[PBE] L1₁-ordered CuPt(10-10) surface, film thickness 3.9 Å: mean distance to the nearest neighbour = 2.564 Å, distance between the film's outermost nuclei = 2.419 Å, shortest distance between two atoms = 2.544 Å
[r2SCAN] SSe2Zn3(100) surface (Cmc21, orthorhombic), film thickness 17.6 Å: mean distance to the nearest neighbour = 2.362 Å, distance between the film's outermost nuclei = 16.04 Å, shortest distance between two atoms = 2.305 Å